According to PBEsol, a (11$\bar{2}$0)-oriented HfZr$_3$Sb$_2$P$_2$ surface (#156) (film thickness 3.8 Å) has a surface energy of 1.38 J/m².
At the HSE06 level, a (110)-oriented AuInSb surface (#216) (film thickness 9.4 Å) (remark: doubtful: it includes the strain energy of another functional's geometry) shows a surface energy of 0.39 J/m².